Simulation summary

* antimony substituting for Si at the coincidence-matched interface of Si-terminated CoSi2(111) and bcc Ta(110), one impurity atom per 1.22 nm², near-coincidence match of 5:8 surface cells, in-plane rotation 24.7°, misfit accommodated by straining the tantalum 0.5% and -1.5%: DFT-r2SCAN (remark: not checked against measurements; an idealized interface, with no sites tried inside the Ta; the conductor would break within itself first) free-surface segregation energy from a substitutional site in bulk CoSi2 (negative if bound), solute on the CoSi2 fracture surface -2.42 eV